With r²SCAN, we obtain for CaZnGeSb2 (P-6m2) a density of states within about 0.2 eV of the Fermi level of 0.293 states/eV per atom.

With TPSS, we obtain for NiFe (P-6m2) (+1.5% shear strain between [1-100] and [0001]) a density of states within about 0.2 eV of the Fermi level of 0.831 states/eV per atom, a mean Fermi velocity of 3.403 10⁵ m/s, a spin polarisation near the Fermi level of -55.22 % and a largest spin moment on one atom of 2.456 μB. In experiments on unstrained Fe0.5Ni0.5 (alloy, Fm-3m), the ordered moment is 2.6 μB (for Fe, neutron diffraction and magnetometry).

Calculations on WAg (Cmmm) with vdW-DF2 yield a density of states within about 0.2 eV of the Fermi level of 0.727 states/eV per atom and a mean Fermi velocity of 5.599 10⁵ m/s.

With GGA-PBE, we obtain for Cr3Pb (Pm-3n) (remark: doubtful) a density of states within about 0.2 eV of the Fermi level of 1.055 states/eV per atom.

Calculations on MnP-type CrAs with GGA-PBEsol (remark: doubtful) yield a density of states within about 0.2 eV of the Fermi level of 0.410 states/eV per atom.

Calculations on Sb$_{4}$AlP$_{2}$As$_{3}$ (I$\bar{4}$m2) (keeping the In$_{4}$AlP$_{2}$As$_{3}$ lattice) with GGA-PBEsol yield a density of states within about 0.2 eV of the Fermi level of 0.452 states/eV per atom.

Calculations on NaCl-type CdTe with r²SCAN yield a density of states within about 0.2 eV of the Fermi level of 0.334 states/eV per atom and a mean Fermi velocity of 5.200 10⁵ m/s.

Calculations on HfNbN2 (P-6m2) with GGA-PBEsol yield a density of states within about 0.2 eV of the Fermi level of 0.342 states/eV per atom and a mean Fermi velocity of 4.639 10⁵ m/s.